According to DFT-LDA, SnPbGe2Bi4Te10 (P1) (remark: doubtful: it includes the strain energy of another functional's geometry) has a formation energy referenced to the P1 phases of SnGeBi$_{2}$Te$_{5}$ and PbGeBi$_{2}$Te$_{5}$ of 0.313 meV atom⁻¹.